DFT results

At the r2SCAN level, VSnO2 (R-3m) shows an a of 3.070 Å and a unit-cell parameter c of 19.86 Å.

According to HSE06, Pd2P2O7 (C2/c) has an a of 13.13 Å, a cell parameter along the b axis of 5.466 Å and a unit-cell parameter c of 8.025 Å.

According to r2SCAN, Nb6Al7 (R-3m) has an a of 10.33 Å and a unit-cell parameter c of 27.44 Å.

At the PBEsol level, Sc4RuCo3 (P4/mmm) shows an a of 3.104 Å and a unit-cell parameter c of 12.34 Å.

At the r2SCAN level, Zr4CuN2 (P21/m) shows an a of 3.317 Å, a cell parameter along the b axis of 11.66 Å and a unit-cell parameter c of 5.778 Å.

According to r2SCAN+D3(BJ), an iodine substitutional on sulfur (site 2 of 3) in Ga5Al3Se5S3 (P3m1) (11.1% I doping) has an a of 3.699 Å, a unit-cell parameter c of 32.05 Å, an average bond length at the dopant site (3 nearest neighbors) of 2.797 Å and a relative change in volume per atom of 1.350 %.

At the r2SCAN level, La2YNi (P4mm) shows an a of 3.515 Å, a unit-cell parameter c of 9.303 Å, a density ρ of 6.145 g/cm³, an average nearest-neighbor distance ⟨d_NN⟩ of 3.089 Å and a closest atom–atom distance of 2.899 Å.

According to r2SCAN, Pt2AgTe3 (P-3m1) has an a of 7.965 Å and a unit-cell parameter c of 5.367 Å.

At the r2SCAN level, Sc8N5 (R-3m) shows an a of 3.213 Å and a unit-cell parameter c of 63.50 Å.

At the r2SCAN level, CaPtAuAl2 (P4/nmm) shows an a of 4.318 Å and a unit-cell parameter c of 10.42 Å.

According to PBEsol, a (110)-oriented slab of Ba2MgAu (roughly 8 angstroms thick, using the ordered phase's crystallographic axes) has an a of 5.668 Å, a cell parameter along the b axis of 8.559 Å, an average nearest-neighbor distance ⟨d_NN⟩ of 3.379 Å and a thickness excluding van der Waals radii of 5.825 Å.

At the r2SCAN level, Nb3PdS6 (R-3) shows an a of 5.918 Å, a unit-cell parameter c of 18.33 Å, a density ρ of 5.175 g/cm³, an average nearest-neighbor distance ⟨d_NN⟩ of 2.468 Å and a closest atom–atom distance of 2.461 Å.

At the HSE06 level, a platinum substitutional on silicon in orthorhombic BeSiN2 (Pna2_1) (substituted fraction x = 1/8) shows an a of 5.104 Å, a cell parameter along the b axis of 5.745 Å, a unit-cell parameter c of 4.639 Å, an average bond length at the dopant site (4 nearest neighbors) of 1.994 Å and a relative change in volume per atom of 2.659 %.

According to r2SCAN, ScHf5Si4 (P4/m) has an a of 7.009 Å and a unit-cell parameter c of 3.681 Å.

According to r2SCAN, Cl substituting for P (next to 4 Hf and 2 Sc) in Sc3Hf5P8 (R-3m) (6.25% Cl) has an a of 7.438 Å, a unit-cell parameter c of 18.27 Å, an average bond length at the dopant site (6 nearest neighbors) of 2.838 Å and a relative change in volume per atom of 0.693 %.

At the PBEsol level, a silver substitutional on sodium in juangodoyite Na2CuC2O6 (substituted fraction x = 1/8) shows an a of 5.646 Å, a cell parameter along the b axis of 8.082 Å, a unit-cell parameter c of 6.175 Å, an average bond length at the dopant site (6 nearest neighbors) of 2.503 Å and a relative change in volume per atom of -0.081 %.